Simulation summary

When the etch step (*NH)(*O)2SiF + HF(g) + NH3(g) → (*NH)(*O)SiF2 + *OH + NH3(g) (HF breaking the Si-O back bond, with NH3 as the proton's relay; NH in place of one of the site's O neighbours) on hydroxylated (101) face of α-cristobalite (SiO2) bearing 4.9 Q³ silanols per nm² (1.63 nm² supercell) is calculated with rev-vdW-DF2//r2SCAN+rVV10 (remark: not checked against measurements; a lower adsorbed state, with the proton already passed, may exist), the coadsorption energy E_coads of both reactant molecules (negative = bound) is -1.46 eV.

We ran ωB97M-V//r2SCAN+rVV10 with a CCSD(T) cluster correction on the etch step (*Si)2(*SiH)SiH + H2O(g) + H2O(g) → (*Si)2(*SiH)Si(OH) + H2(g) + H2O(g) (H2O replacing H, with a second H2O as the proton's relay) on mono-H-terminated Si(100)-(2×1) (one H bonded to each dimer atom) (surface unit cell of 1.18 nm²) (remark: not checked against measurements) and found that its coadsorption energy of the two molecules before reaction (negative = bound) is -0.65 eV, its E_rxn, isolated reactants to isolated products is -0.52 eV, its energy of reaction from the isolated reactants to the adsorbed products, without desorption is -1.02 eV and its E_des of both gaseous products is 0.50 eV.